Within r²SCAN, Si:C (Fd-3m, [C] = 9.2×10²⁰ cm⁻³, 1.85% of Si sites) (periodically doped with neutral impurities, r2SCAN cell parameters from before doping) is found to have a direction-averaged linear strain of the lattice at zero stress of -0.707 % and a fractional lattice constant change divided by dopant number density of -7.70 Å3.
Within r²SCAN, 3C-SiC (F-43m) with P on 6.25% of the C sites (3.0×10²¹ cm⁻³) (periodic array of neutral dopants, at the undoped r2SCAN lattice) (remark: not checked against measurements) is found to have a direction-averaged linear strain of the lattice at zero stress of 1.190 %, a fractional lattice constant change divided by dopant number density of 3.94 Å3 and a calculated band gap change due to dopant-induced lattice strain alone of 0.023 eV.
Within r²SCAN, hexagonal GaN (P63mc) in which Te substitutes for 2.08% of the N (dopant concentration 9.2×10²⁰ cm⁻³) (periodically doped with neutral impurities, r2SCAN cell parameters from before doping) (remark: not checked against measurements) is found to have a direction-averaged linear strain of the lattice at zero stress of 0.845 %, a fractional change in the c lattice constant if the supercell were relaxed of 0.950 %, an in-plane lattice strain (⊥ c) on relaxing the cell of 0.793 %, a fractional lattice constant change divided by dopant number density of 9.23 Å3 and a calculated band gap change due to dopant-induced lattice strain alone of -0.175 eV.
Within r²SCAN, germanium-doped R3m InGaZnO4 with a dopant concentration of 1.4×10²¹ cm⁻³ (11.1% of the gallium sites) (Ga and Zn occupying separate layers, ordered neutral dopants, lattice vectors from the r2SCAN-relaxed undoped crystal) (remark: not checked against measurements) is found to have a direction-averaged linear strain of the lattice at zero stress of 0.167 %, a fractional change in the c lattice constant if the supercell were relaxed of -0.019 %, an in-plane lattice strain (⊥ c) on relaxing the cell of 0.260 %, a fractional lattice constant change divided by dopant number density of 1.22 Å3 and a calculated band gap change due to dopant-induced lattice strain alone of -0.015 eV.
the monoclinic β polymorph of Ga2O3 (C2/m) with O-site S doping (site fraction 2.78%, dopant density 1.6×10²¹/cm³) (periodic array of neutral dopants, site beside 3 Ga (1 of them tetrahedral), at the undoped r2SCAN lattice) was studied in r²SCAN (remark: not checked against measurements), where its direction-averaged linear strain of the lattice at zero stress equals 0.586 %, its lattice strain along a if the cell were freed equals 0.126 %, its lattice strain along b if the cell were freed equals 0.600 %, its lattice strain normal to a and b if the cell were freed equals 1.031 %, its fractional lattice constant change divided by dopant number density equals 3.69 Å3 and its calculated band gap change due to dopant-induced lattice strain alone equals -0.141 eV.
SnO2 (P42/mnm) with F on 1.04% of the O sites (5.7×10²⁰ cm⁻³) (periodic array of neutral dopants, at the undoped r2SCAN lattice) was studied in r²SCAN (remark: not checked against measurements), where its direction-averaged linear strain of the lattice at zero stress equals 0.166 %, its fractional change in the c lattice constant if the supercell were relaxed equals 0.218 %, its in-plane lattice strain (⊥ c) on relaxing the cell equals 0.140 %, its fractional lattice constant change divided by dopant number density equals 2.89 Å3 and its calculated band gap change due to dopant-induced lattice strain alone equals -0.060 eV.
InGaZnO4 (R3m) with Zr on 11.1% of the In sites (1.4×10²¹ cm⁻³) (crystal with Ga and Zn in separate layers, periodic array of neutral dopants, at the undoped r2SCAN lattice) was studied in r²SCAN (remark: not checked against measurements), where its direction-averaged linear strain of the lattice at zero stress equals 0.197 %, its fractional change in the c lattice constant if the supercell were relaxed equals -0.009 %, its in-plane lattice strain (⊥ c) on relaxing the cell equals 0.300 %, its fractional lattice constant change divided by dopant number density equals 1.45 Å3 and its calculated band gap change due to dopant-induced lattice strain alone equals -0.018 eV.
Within r²SCAN, GaN (P63mc) with Si on 6.25% of the N sites (2.7×10²¹ cm⁻³) (periodic array of neutral dopants, at the undoped r2SCAN lattice) (remark: not checked against measurements) is found to have a direction-averaged linear strain of the lattice at zero stress of 1.555 %, a fractional change in the c lattice constant if the supercell were relaxed of 2.355 %, an in-plane lattice strain (⊥ c) on relaxing the cell of 1.155 %, a fractional lattice constant change divided by dopant number density of 5.66 Å3 and a calculated band gap change due to dopant-induced lattice strain alone of -0.352 eV.
Within r²SCAN, InP:Si (F-43m, N_Si = 7.3×10²⁰ cm⁻³, 3.7% of P sites) (neutral dopant superlattice, r2SCAN+rVV10 cell parameters of the undoped host) (remark: not checked against measurements) is found to have a direction-averaged linear strain of the lattice at zero stress of 0.093 %, a fractional lattice constant change divided by dopant number density of 1.28 Å3 and a calculated band gap change due to dopant-induced lattice strain alone of -0.016 eV.
Ge (Fd-3m) with Bi on 1.56% of the Ge sites (6.8×10²⁰ cm⁻³) (periodic array of neutral dopants, at the undoped r2SCAN lattice) was studied in r²SCAN (remark: rough, as the carriers share unlike valleys), where its direction-averaged linear strain of the lattice at zero stress equals 0.528 % and its fractional lattice constant change divided by dopant number density equals 7.73 Å3.
Within r²SCAN, Zn-site-doped ZnO (P63mc, [La]/([La]+[Zn]) = 6.25%, N_La = 2.6×10²¹ cm⁻³) (periodically doped with neutral impurities, r2SCAN cell parameters from before doping) (remark: not checked against measurements) is found to have a direction-averaged linear strain of the lattice at zero stress of 1.616 %, a fractional change in the c lattice constant if the supercell were relaxed of 1.402 %, an in-plane lattice strain (⊥ c) on relaxing the cell of 1.722 %, a fractional lattice constant change divided by dopant number density of 6.11 Å3 and a calculated band gap change due to dopant-induced lattice strain alone of -0.068 eV.
Ge:Si (Fd-3m, [Si] = 8.1×10²⁰ cm⁻³, 1.85% of Ge sites) (periodically doped with neutral impurities, r2SCAN cell parameters from before doping) was studied in r²SCAN, where its direction-averaged linear strain of the lattice at zero stress equals -0.087 % and its fractional lattice constant change divided by dopant number density equals -1.07 Å3.
SiGe (F-43m) with C on 3.7% of the Si sites (8.7×10²⁰ cm⁻³) (ordered alloy, periodic array of neutral dopants, at the undoped r2SCAN lattice) was studied in r²SCAN (remark: not checked against measurements), where its direction-averaged linear strain of the lattice at zero stress equals -0.582 %, its fractional lattice constant change divided by dopant number density equals -6.70 Å3 and its calculated band gap change due to dopant-induced lattice strain alone equals -0.027 eV.
GaAs (F-43m) at 6.25% Zn occupancy of the Ga site (1.4×10²¹ Zn atoms per cm³) (periodically doped with neutral impurities, r2SCAN cell parameters from before doping) was studied in r²SCAN, where its direction-averaged linear strain of the lattice at zero stress equals -0.074 % and its fractional lattice constant change divided by dopant number density equals -0.54 Å3.
Within r²SCAN, Si3Ge in the P-4m2 structure with 2.08% substitution of Si by N (7.5×10²⁰ cm⁻³) (ordered alloy, periodic array of neutral dopants, site beside 4 Si, at the undoped r2SCAN lattice, site symmetry m) (remark: not checked against measurements) is found to have a direction-averaged linear strain of the lattice at zero stress of -0.448 %, a fractional change in the c lattice constant if the supercell were relaxed of -0.514 %, an in-plane lattice strain (⊥ c) on relaxing the cell of -0.415 %, a fractional lattice constant change divided by dopant number density of -5.95 Å3 and a calculated band gap change due to dopant-induced lattice strain alone of -0.025 eV.
hexagonal GaN (P63mc) in which Be substitutes for 2.08% of the Ga (dopant concentration 9.2×10²⁰ cm⁻³) (periodically doped with neutral impurities, r2SCAN cell parameters from before doping) was studied in r²SCAN (remark: not checked against measurements), where its direction-averaged linear strain of the lattice at zero stress equals -0.219 %, its fractional change in the c lattice constant if the supercell were relaxed equals -0.191 %, its in-plane lattice strain (⊥ c) on relaxing the cell equals -0.234 %, its fractional lattice constant change divided by dopant number density equals -2.40 Å3 and its calculated band gap change due to dopant-induced lattice strain alone equals 0.043 eV.
2H-MoSe2 (P63/mmc) with P on 1.56% of the Se sites (5.0×10²⁰ cm⁻³) (bulk layered crystal, periodic array of neutral dopants, at the undoped r2SCAN+rVV10 lattice) was studied in r2SCAN+rVV10 (remark: not checked against measurements; rough, as the carriers share unlike valleys), where its direction-averaged linear strain of the lattice at zero stress equals -0.152 %, its fractional change in the c lattice constant if the supercell were relaxed equals -0.617 %, its in-plane lattice strain (⊥ c) on relaxing the cell equals 0.081 %, its fractional lattice constant change divided by dopant number density equals -3.00 Å3 and its calculated band gap change due to dopant-induced lattice strain alone equals -0.032 eV.
titanium-doped R3m InGaZnO4 with a dopant concentration of 1.4×10²¹ cm⁻³ (11.1% of the zinc sites) (Ga and Zn occupying separate layers, ordered neutral dopants, lattice vectors from the r2SCAN-relaxed undoped crystal) was studied in r²SCAN (remark: not checked against measurements), where its direction-averaged linear strain of the lattice at zero stress equals 0.308 %, its fractional change in the c lattice constant if the supercell were relaxed equals 0.266 %, its in-plane lattice strain (⊥ c) on relaxing the cell equals 0.329 %, its fractional lattice constant change divided by dopant number density equals 2.26 Å3 and its calculated band gap change due to dopant-induced lattice strain alone equals -0.035 eV.
SiGe:Al (F-43m, N_Al = 7.3×10²⁰ cm⁻³, 3.12% of Ge sites) (periodically doped ordered alloy, neutral impurities, r2SCAN cell parameters from before doping) was studied in r²SCAN (remark: not checked against measurements), where its direction-averaged linear strain of the lattice at zero stress equals 0.086 %, its fractional lattice constant change divided by dopant number density equals 1.18 Å3 and its calculated band gap change due to dopant-induced lattice strain alone equals 0.004 eV.
Si:Al (Fd-3m, [Al] = 2.3×10²⁰ cm⁻³, 0.463% of Si sites) (periodically doped with neutral impurities, r2SCAN cell parameters from before doping) was studied in r²SCAN, where its direction-averaged linear strain of the lattice at zero stress equals 0.041 % and its fractional lattice constant change divided by dopant number density equals 1.77 Å3.
scandium-doped R3m InGaZnO4 with a dopant concentration of 3.1×10²¹ cm⁻³ (25% of the gallium sites) (Ga and Zn occupying separate layers, ordered neutral dopants, lattice vectors from the r2SCAN-relaxed undoped crystal) was studied in r²SCAN (remark: not checked against measurements), where its direction-averaged linear strain of the lattice at zero stress equals 0.650 %, its fractional change in the c lattice constant if the supercell were relaxed equals 0.670 %, its in-plane lattice strain (⊥ c) on relaxing the cell equals 0.640 %, its fractional lattice constant change divided by dopant number density equals 2.12 Å3 and its calculated band gap change due to dopant-induced lattice strain alone equals -0.076 eV.
2H-MoSe2 (P63/mmc) with Re on 12.5% of the Mo sites (2.0×10²¹ cm⁻³) (bulk layered crystal, periodic array of neutral dopants, at the undoped r2SCAN+rVV10 lattice) was studied in r2SCAN+rVV10 (remark: not checked against measurements; rough, as the carriers share unlike valleys), where its direction-averaged linear strain of the lattice at zero stress equals -0.159 %, its fractional change in the c lattice constant if the supercell were relaxed equals -0.438 %, its in-plane lattice strain (⊥ c) on relaxing the cell equals -0.019 %, its fractional lattice constant change divided by dopant number density equals -0.79 Å3 and its calculated band gap change due to dopant-induced lattice strain alone equals -0.022 eV.
Within r2SCAN+rVV10, 2H-WSe2 (P63/mmc) with Nb on 3.12% of the W sites (5.0×10²⁰ cm⁻³) (bulk layered crystal, periodic array of neutral dopants, at the undoped r2SCAN+rVV10 lattice) (remark: not checked against measurements; rough, as the carriers share unlike valleys) is found to have a direction-averaged linear strain of the lattice at zero stress of -0.017 %, a fractional change in the c lattice constant if the supercell were relaxed of -0.513 %, an in-plane lattice strain (⊥ c) on relaxing the cell of 0.231 %, a fractional lattice constant change divided by dopant number density of -0.33 Å3 and a calculated band gap change due to dopant-induced lattice strain alone of -0.027 eV.
Within r²SCAN, InGaZnO4 (R3m) doped with tantalum to 7.7×10²⁰ atoms/cm³ (6.25% of the indium sites) (Ga and Zn occupying separate layers, ordered neutral dopants, lattice vectors from the r2SCAN-relaxed undoped crystal) (remark: not checked against measurements) is found to have a direction-averaged linear strain of the lattice at zero stress of 0.190 %, a fractional change in the c lattice constant if the supercell were relaxed of 0.315 %, an in-plane lattice strain (⊥ c) on relaxing the cell of 0.128 %, a fractional lattice constant change divided by dopant number density of 2.48 Å3 and a calculated band gap change due to dopant-induced lattice strain alone of -0.025 eV.
Within r²SCAN, W-substituted SnO2 (P42/mnm, 3.12% of the Sn sublattice, dopant concentration 8.6×10²⁰ cm⁻³) (periodically doped with neutral impurities, r2SCAN cell parameters from before doping) (remark: not checked against measurements) is found to have a direction-averaged linear strain of the lattice at zero stress of 0.130 %, a fractional change in the c lattice constant if the supercell were relaxed of 0.297 %, an in-plane lattice strain (⊥ c) on relaxing the cell of 0.046 %, a fractional lattice constant change divided by dopant number density of 1.50 Å3 and a calculated band gap change due to dopant-induced lattice strain alone of -0.052 eV.
Within r²SCAN, 3C-SiC (space group F-43m) doped with 1.5×10²¹ cm⁻³ Te occupying 3.12% of the C sites (periodically doped with neutral impurities, r2SCAN cell parameters from before doping) (remark: not checked against measurements) is found to have a direction-averaged linear strain of the lattice at zero stress of 1.034 %, a fractional lattice constant change divided by dopant number density of 6.84 Å3 and a calculated band gap change due to dopant-induced lattice strain alone of 0.020 eV.
Within r²SCAN, ZnO (P63mc) with In on 2.78% of the Zn sites (1.2×10²¹ cm⁻³) (periodic array of neutral dopants, at the undoped r2SCAN lattice) (remark: not checked against measurements) is found to have a direction-averaged linear strain of the lattice at zero stress of 0.389 %, a fractional change in the c lattice constant if the supercell were relaxed of 0.395 %, an in-plane lattice strain (⊥ c) on relaxing the cell of 0.386 %, a fractional lattice constant change divided by dopant number density of 3.31 Å3 and a calculated band gap change due to dopant-induced lattice strain alone of -0.017 eV.
the β polymorph of Ga2O3 (C2/m) with 6.3×10²⁰ chlorine atoms per cm³ in place of 1.11% of its oxygen atoms (periodic array of neutral dopants, site beside 3 Ga (1 of them tetrahedral), at the undoped r2SCAN lattice) was studied in r²SCAN (remark: not checked against measurements), where its direction-averaged linear strain of the lattice at zero stress equals 0.346 %, its lattice strain along a if the cell were freed equals 0.309 %, its lattice strain along b if the cell were freed equals 0.303 %, its lattice strain normal to a and b if the cell were freed equals 0.427 %, its fractional lattice constant change divided by dopant number density equals 5.46 Å3 and its calculated band gap change due to dopant-induced lattice strain alone equals -0.083 eV.
Within r²SCAN, GaAs (F-43m) at 6.25% Be occupancy of the Ga site (1.4×10²¹ Be atoms per cm³) (periodically doped with neutral impurities, r2SCAN cell parameters from before doping) is found to have a direction-averaged linear strain of the lattice at zero stress of -0.581 % and a fractional lattice constant change divided by dopant number density of -4.23 Å3.
Within r²SCAN, InAs (F-43m) with Cd on 1.56% of the In sites (2.8×10²⁰ cm⁻³) (periodic array of neutral dopants, at the undoped r2SCAN+rVV10 lattice) (remark: not checked against measurements) is found to have a direction-averaged linear strain of the lattice at zero stress of -0.017 %, a fractional lattice constant change divided by dopant number density of -0.62 Å3 and a calculated band gap change due to dopant-induced lattice strain alone of 0.003 eV.